the reaction Ir(C2H4)2(Cp)* → Ir(cyclo[CCHCHCHCH])(C2H4)2* + H* on Ir(211) precovered with 7.7 NH per nm², 1.82 nm² cell by harmonic transition-state theory on r2SCAN+rVV10//rev-vdW-DF2 (remark: the same calculation in rev-vdW-DF2 missed its lab check on clean surfaces' barriers; any barrier to entering the layer is left out; may be too fast, as any rise to the separated fragments isn't counted) → log10 of the reaction probability per collision from the gas (300 °C, if the layer doesn't block it) -0.1
reaction RhCp(CO)2* → Rh(CO)2* + (Cp)* on Rh(211) precovered with 7.9 O per nm², slab cell with a surface area of 1.78 nm² by harmonic transition-state theory on RPBE//rev-vdW-DF2 (remark: the layer rearranges into a higher form than its reference, and a lower one may exist; may be too fast, as any rise to the separated fragments isn't counted) → log10 of the reaction probability per collision from the gas (300 °C, if the layer doesn't block it) -16.4
CH3CH(CH3)OH* → CH3CH(CH3)O* + H* on Ru(0001) with 1.3 1,5-cyclooctadiene molecules per nm² preadsorbed, 1.59 nm² cell, cod: 1,5-cyclooctadiene by harmonic transition-state theory on optB88-vdW//rev-vdW-DF2 (remark: the same calculation in rev-vdW-DF2 missed its lab check on clean surfaces' barriers; any barrier to entering the layer is left out; may be too fast, as any rise to the separated fragments isn't counted) → log10 of the reaction probability per collision from the gas (300 °C, if the layer doesn't block it) -0.5
the reaction MoI4* → MoI3* + I* on Mo(110) precovered with 10.7 NH per nm², 1.12 nm² cell by harmonic transition-state theory on optB88-vdW//rev-vdW-DF2 (remark: the same calculation in rev-vdW-DF2 missed its lab check on clean surfaces' barriers; the barrier may be far too high, as the path may not begin at the reactant's lowest pose; the layer rearranges into a higher form than its reference, and a lower one may exist; may be too fast, as any rise to the separated fragments isn't counted) → log10 of the reaction probability per collision from the gas (300 °C, if the layer doesn't block it) 0.0